orthorhombic barium manganese tetrafluoride (BaMnF4) in #36, (010) surface plane, d_slab = 22.6 Å by LDA+U (remark: not the ground state) -> magnetic moment per atom 0.83 μ_B/atom
trigonal Fe2Co3Ge in #164, (10-10) surface plane, d_slab = 13.8 Å by MVS -> magnetic moment per atom 1.80 μ_B/atom
tetragonal Fe2IrAl3 in #123 by DFT (PBEsol) -> magnetic moment per atom 0.20 μ_B/atom
monoclinic CsVAs2S7 in #5 by hybrid DFT (HSE06) -> magnetic moment per atom 0.18 μ_B/atom
tetragonal NpFe2Si2 in #139 by DFT (r2SCAN) (remark: doubtful: it relaxed to a cell whose proportions differ from the given one's by over 8%) -> magnetic moment per atom 1.79 μ_B/atom
ZrV2SnSe8 in C2, sheet, 2 layers by DFT (r2SCAN) -> magnetic moment per atom 0.17 μ_B/atom
cubic VCrRuGa in #216, (110) surface plane, d_slab = 8.4 Å by DFT (PBEsol) (remark: doubtful) -> magnetic moment per atom 0.54 μ_B/atom
tetragonal Ba2CrO3F in #129 by r2SCAN+rVV10 -> magnetic moment per atom 0.43 μ_B/atom
rhombohedral Y2Ni2Se in #166, (10-11) surface plane, d_slab = 13.4 Å by DFT-LDA -> magnetic moment per atom 0.00 μ_B/atom
orthorhombic cerium gallate (CeGaO3) in #62, (001) surface plane, d_slab = 8.1 Å by PBEsol+SOC -> magnetic moment per atom 0.08 μ_B/atom
cubic RhCoZnSn in #216, (110) surface plane, d_slab = 6.4 Å by DFT (PBEsol) (remark: doubtful) -> magnetic moment per atom 0.17 μ_B/atom
hexagonal uranous-uranic oxide (U3O8) in #189 by LDA+U -> magnetic moment per atom 0.18 μ_B/atom
cubic Nb2MoCo in #225, (110) surface plane, d_slab = 8.8 Å by DFT-LDA -> magnetic moment per atom 0.09 μ_B/atom
orthorhombic iron diantimonide (FeSb2) in #58, (001) surface plane, d_slab = 4.7 Å by DFT (PBEsol) -> magnetic moment per atom 0.54 μ_B/atom
trigonal Gd2Pd6In in #164 by hybrid DFT (HSE06) -> magnetic moment per atom 1.60 μ_B/atom
tetragonal MnNi2Ga3 in #123, (101) surface plane, d_slab = 10.5 Å by DFT (PBEsol) -> magnetic moment per atom 0.35 μ_B/atom